DFT results

compound  space group  system  method  remark  surface energy [J/m²]
HfAuN(100) surface  I4/mmm  7.7-Å-thick slab  DFT (r2SCAN)  -  1.59
Y6CoCu5(001) surface  Immm  14.4-Å-thick slab  DFT-PBEsol  -  1.14
NbMo4(100) surface  I4/m  3.5-Å-thick slab  r2SCAN+rVV10  -  3.35
PtPd3Ni4(100) surface  I4/mmm  7.5-Å-thick slab  EAM (force field)  -  1.83
CaYAuSn  F-43m  (110) surface, 12.9 Å film  optB88-vdW  doubtful: it includes the strain energy of another functional's geometry  0.81
La8Zn  I4/mmm  (110) surface, 15.1 Å film  hybrid DFT (HSE06)  doubtful: it includes the strain energy of another functional's geometry  0.72
Ca2RhF8  C2/m  (001) surface, 4.2 Å film  DFT-PBEsol  -  0.29
beta-PbO2  P42/mnm  (001) surface, 8.5 Å film  SCAN  doubtful: it includes the strain energy of another functional's geometry  1.50
AgBiSTe(100) surface  P4/nmm  7.0-Å-thick slab  DFT-PBEsol  -  0.34
Ru4Ni3  C2/m  (001) surface, 15.2 Å film  DFT-PBEsol  -  2.88
Rh4NiSi2  R-3m  (10-11) surface, 10.3 Å film  r2SCAN+rVV10  doubtful: it includes the strain energy of another functional's geometry  2.49
ScZrGe4(010) surface  Amm2  7.6-Å-thick slab  PET-MAD-S 1.6 (machine-learned potential)  -  1.61
rosiaite-type MnSb2O6(11-20) surface  -  10.4-Å-thick slab  DFT-PBEsol  -  1.26
Ta2WC3(001) surface  I4/mmm  19.8-Å-thick slab  DFT-PBEsol  -  1.52
KPtF6(11-20) surface  R-3m  3.8-Å-thick slab  SevenNet-l3i5 (machine-learned potential)  -  0.12
Y6GaSn2(10-10) surface  P-62m  7.1-Å-thick slab  SevenNet-l3i5 (machine-learned potential)  -  0.76
PbClI  P4/nmm  (100) surface, 14.2 Å film  r2SCAN+rVV10  -  0.23
Ca3PdNi(010) surface  P21/m  8.3-Å-thick slab  PET-OMat-S (machine-learned potential)  -  0.68
SrPbSe2  P4/mmm  (110) surface, 9.2 Å film  hybrid DFT (HSE06)  doubtful  0.24
SrSbO2Cl(010) surface  P21/m  4.2-Å-thick slab  DFT-PBEsol  -  0.40
BaAu3Ge(100) surface  I4mm  7.1-Å-thick slab  r2SCAN+SOC  doubtful: it includes the strain energy of another functional's geometry  0.70
Zr2Ni4ZnAl(10-10) surface  P-3m1  14.1-Å-thick slab  SevenNet-l3i5 (machine-learned potential)  -  2.01
Ag2GaAl6(100) surface  C2/m  12.7-Å-thick slab  DFT-PBEsol  -  1.12
Mg4NiAu2  R-3m  (10-10) surface, 6.4 Å film  PET-OMat-S (machine-learned potential)  -  1.01